With transition-state theory on r2SCAN+rVV10, we obtain for the reaction Mo(CO)6 → Mo(CO)5* + CO at a full inhibitor layer of butylamine (bound by BuNH2 + OH* → C4H10N* + H2O; 3.6 per nm²) on a-Al2O3 (7.2 OH/nm²) (1.11 nm² supercell, gas pressure 10 Pa) (remark: not checked against measurements; an unconfirmed saddle; one patch of a glass that a learned potential made; the separated products may be too high; the slab has a lower form; with estimated vibrations) a log10 of the net rate per site in s⁻¹ at 150 °C, ignoring competing reactions of -11.5, a log10 of the net rate per site in s⁻¹ at 250 °C, ignoring competing reactions of -9.5 and a log10 of the net rate per site in s⁻¹ at 350 °C, ignoring competing reactions of -8.2.
Calculations on the reaction O-[C5H13O2Si]* + Ru(EtCp)2 → O-Ru(EtCp)* + [C5H13O2Si]EtCp (Ru(EtCp)2 = bis(ethylcyclopentadienyl)ruthenium) at a full inhibitor layer of trimethoxy(propyl)silane (bound by Si(nPr)(OMe)3 + H* → SiC5H13O2* + CH4O; 2.8 per nm²) on a-SiO2 (4.1 OH/nm²) (1.45 nm² supercell, gas pressure 10 Pa) with transition-state theory on r2SCAN+rVV10 (remark: not checked against measurements; from a constrained structure, not a true saddle; one patch of a glass that a learned potential made; the final products' energy is unknown; the slab has a lower form; with estimated vibrations) yield a log10 of the net rate per site in s⁻¹ at 150 °C, ignoring competing reactions of -64.9, a log10 of the net rate per site in s⁻¹ at 250 °C, ignoring competing reactions of -53.1 and a log10 of the net rate per site in s⁻¹ at 350 °C, ignoring competing reactions of -45.1.
Calculations on the reaction HfCl4 → HfCl3* + Cl* at a full inhibitor layer of bis(dimethylamino)dimethylsilane (bound by SiMe2(NMe2)2 + H* → SiC4H12N* + C2H7N; 1.7 per nm²), less one molecule per cell, on a-HfO2 (6.7 OH/nm²) (1.19 nm² supercell, gas pressure 10 Pa) with transition-state theory on rev-vdW-DF2//r2SCAN+rVV10 (remark: not checked against measurements; one patch of a glass that a learned potential made; the product can fall back, so it assumes a further step that takes 1 s; with estimated vibrations) yield a log10 of the net rate per site in s⁻¹ at 150 °C, ignoring competing reactions of -0.8, a log10 of the net rate per site in s⁻¹ at 250 °C, ignoring competing reactions of -0.5 and a log10 of the net rate per site in s⁻¹ at 350 °C, ignoring competing reactions of -0.4.
With transition-state theory on optB88-vdW//r2SCAN+rVV10, we obtain for the reaction Ru(EtCp)2 → C14H17Ru* + H* (by C-H scission; Ru(EtCp)2 = bis(ethylcyclopentadienyl)ruthenium) at a full inhibitor layer of (dimethylamino)trimethylsilane (bound by SiMe3(NMe2) → SiC5H14N* + ½ H2; 1.9 per nm²) on pristine Ru(0001) (1.57 nm² supercell, gas pressure 10 Pa) (remark: not checked against measurements; assumes that the H is carried off; from a constrained structure, not a true saddle; the inhibitors move aside, over an unknown barrier; the top may be a constrained point on the way into the layer; with estimated vibrations) a log10 of the net rate per site in s⁻¹ at 150 °C, ignoring competing reactions of 0.9, a log10 of the net rate per site in s⁻¹ at 250 °C, ignoring competing reactions of 0.4 and a log10 of the net rate per site in s⁻¹ at 350 °C, ignoring competing reactions of 0.1.
With transition-state theory on HSE06-D3(BJ)//r2SCAN+rVV10, we obtain for the reaction aniline → NHPh* + H* (by N-H scission, opening one of the surface's Si-N bonds) on (0001) surface of β-Si3N4 bearing 6.0 Si-H bonds and 6.0 NH groups per square nanometer (1.50 nm² supercell, gas pressure 10 Pa) (remark: r2SCAN+rVV10 missed its lab check on sticking probabilities; the product can fall back, so it assumes a further step that takes 1 s; with estimated vibrations) a log10 of the net rate per site in s⁻¹ at 150 °C, ignoring competing reactions of -25.4, a log10 of the net rate per site in s⁻¹ at 250 °C, ignoring competing reactions of -23.2, a log10 of the net rate per site in s⁻¹ at 350 °C, ignoring competing reactions of -21.7 and a log10 of the net rate per site in s⁻¹ at 450 °C, ignoring competing reactions of -20.5.
With transition-state theory on r2SCAN+rVV10, we obtain for the reaction Mo(NtBu)2(NMe2)2 → Mo(NtBu)(NMe2)2* + NtBu* (Mo(NtBu)2(NMe2)2 = bis(tert-butylimido)bis(dimethylamido)molybdenum) at a full inhibitor layer of acetylacetone (enol) (bound by Hacac → C5H7O2* + ½ H2; 2.7 per nm²) on pristine W(110) (1.48 nm² supercell, gas pressure 10 Pa) (remark: not checked against measurements; from a constrained structure, not a true saddle; the final products' energy is unknown; with estimated vibrations) a log10 of the net rate per site in s⁻¹ at 150 °C, ignoring competing reactions of -98.0, a log10 of the net rate per site in s⁻¹ at 250 °C, ignoring competing reactions of -80.6 and a log10 of the net rate per site in s⁻¹ at 350 °C, ignoring competing reactions of -68.7.